Calculated properties

Within LAK on r2SCAN geometries, an O atom (bonded to 2 Ga and 1 Zn; 3.60 Å from the defect) at an O vacancy holding two H (charge +2; as one H on metal and a hydroxyl; the missing O was bonded to 3 Ga; nearest metals Ga at 1.6 Å, Ga at 2.6 Å, Ga at 3.0 Å, Ga at 3.3 Å and Ga at 3.3 Å) in amorphous Ga-Zn-O with Ga:Zn = 5:1 (remark: such values missed their lab check; a learned potential made the glass; the sign means little, as η is near 1) is found to have a ¹⁷O QCC (C_Q) of -4.11 MHz.
An O atom (bonded to 2 In and 2 Zn; 3.94 Å from the defect) at interstitial H (charge +1; as a hydroxyl; nearest metals In at 2.5 Å, In at 2.6 Å, Zn at 2.7 Å, In at 2.8 Å and Zn at 2.9 Å) in amorphous In-Zn-O with In:Zn = 2:1 was studied in HSE06 on r2SCAN geometries (remark: such values missed their lab check; a learned potential made the glass; the sign means little, as η is near 1), where its ¹⁷O QCC (C_Q) equals -2.04 MHz.
Within DFT (r2SCAN), an O atom (bonded to 3 Ga at 1.82 to 1.92 Å) (the lower in coupling of 2 such) in amorphous In-Ga-O with In:Ga = 1:5 (no defects, quench #8) (remark: such values missed their lab check; a learned potential made the glass) is found to have a ¹⁷O QCC (C_Q) of 4.89 MHz and an electric-field-gradient (EFG) asymmetry η of 0.41.
An O atom (of a hydroxyl; neighbours Zn at 2.08 Å (which has 4 O), In at 2.25 Å (5 O), In at 2.39 Å (6 O); H at 1.002 Å; 1.0 Å from the defect) at interstitial H (charge -1; as a hydroxyl; nearest metals In at 2.6 Å, Zn at 2.6 Å, In at 2.6 Å, In at 2.9 Å and Zn at 2.9 Å) in amorphous In-Zn oxide (In:Zn = 1:1) was studied in DFT (r2SCAN) (remark: such values missed their lab check; a learned potential made the glass; metals trap two of the electrons, and in HSE06 such forms are almost never as stable as charge +1; includes a lasting rearrangement of the glass), where its ¹⁷O QCC (C_Q) equals -4.12 MHz and its electric-field-gradient (EFG) asymmetry η equals 0.66.
An O atom (bonded to 2 In and 2 Zn; 3.42 Å from the defect) at an O vacancy with one H 2.5 Å away (charge -1; as H on metal; the missing O was bonded to 1 In and 3 Zn; the metals nearest to the vacant site are In at 1.6 Å, Zn at 1.8 Å, Zn at 1.8 Å, Zn at 2.1 Å and In at 3.4 Å) in amorphous In-Zn-O with In:Zn = 1:2 was studied in LAK on r2SCAN geometries (remark: such values missed their lab check; a learned potential made the glass; it may ionize in a larger cell; metals trap two of the electrons, and in HSE06 such forms are almost never as stable as charge +1), where its ¹⁷O QCC (C_Q) equals 1.98 MHz.
An O atom (bonded to 1 In, 1 Ga and 1 Zn; to 1 In, 1 Ga and 2 Zn without the defect; 3.16 Å from the defect) at an O vacancy with one H 4.8 Å away (charge -1; as H on metal; the missing O was bonded to 1 In and 2 Zn; the metals nearest to the vacant site are In at 1.4 Å, Zn at 2.0 Å, Zn at 2.5 Å, Zn at 3.1 Å and Zn at 3.3 Å) in a-In–Ga–Zn–O with cation ratio In:Ga:Zn = 1:1:2 was studied in LAK on r2SCAN geometries (remark: such values missed their lab check; a learned potential made the glass; metals trap two of the electrons, and in HSE06 such forms are almost never as stable as charge +1), where its ¹⁷O QCC (C_Q) equals -4.94 MHz.
Within LAK on r2SCAN geometries, an O atom (bonded to 2 In and 2 Zn; 3.83 Å from the defect) at an O vacancy (charge +2; the missing O was bonded to 1 In, 1 Ga and 2 Zn; nearest metals Zn at 2.1 Å, Zn at 2.3 Å, Ga at 2.3 Å, In at 2.6 Å and Ga at 2.9 Å) in a-In–Ga–Zn–O with cation ratio In:Ga:Zn = 1:1:4 (remark: such values missed their lab check; a learned potential made the glass) is found to have a ¹⁷O QCC (C_Q) of -1.94 MHz.
Within LAK on r2SCAN geometries, an O atom (bonded to 3 In and 1 Zn; 3.94 Å from the defect) at interstitial H (charge +1; as a hydroxyl; nearest metals Zn at 2.5 Å, In at 2.6 Å, Zn at 2.7 Å, Ga at 2.9 Å and Zn at 2.9 Å) in a-In–Ga–Zn–O with cation ratio In:Ga:Zn = 2:1:1 (remark: such values missed their lab check; a learned potential made the glass; includes a lasting rearrangement of the glass; the sign means little, as η is near 1) is found to have a ¹⁷O QCC (C_Q) of -1.18 MHz.